When Fe3Ga3N4Cl4 (space group Imm2, no. 44) (biaxially strained by +2.4% in the (001) plane) is calculated with GGA-PBEsol, the D(E) averaged from about 0.4 eV below to about 0.4 eV above EF is 0.468 states/eV per atom, the DOS spin polarization near EF is -18.39 %, the largest single-site spin moment (m_max) is 3.391 μ_B, the E_strain is 7.095 meV/atom and the half-trace of the in-plane stress tensor (compression negative) is 3.221 GPa. We ran optB88-vdW on ordered W0.5Mo0.5N (space group P63/mmc, no. 194) and found that its D(E) averaged from about 0.4 eV below to about 0.4 eV above EF is 0.388 states/eV per atom.